{"compound": "V_O + S near the interface of a-SiO2 on a-InGaZnO4", "system": "5.6 Å into the amorphous SiO2 from interface 1", "method": "r2SCAN", "remark": "one site in one model; shallow levels aren't counted; includes a wider rearrangement of the stack", "stable charge with the Fermi level at the VBM of amorphous InGaZnO4 [e]": 2, "stable charge with the Fermi level at the CBM of amorphous InGaZnO4 [e]": 1}
{"compound": "V_O + S near the interface of a-Al2O3 on a-InGaZnO4", "system": "0.7 Å into the amorphous InGaZnO4 from interface 2", "method": "HISS", "remark": "one site in one model; shallow levels aren't counted; the passivant doesn't stay bonded at the defect; includes a wider rearrangement of the stack; a more oxidized form may be more stable; its depth differs with its charge", "stable charge with the Fermi level at the VBM of amorphous InGaZnO4 [e]": 6}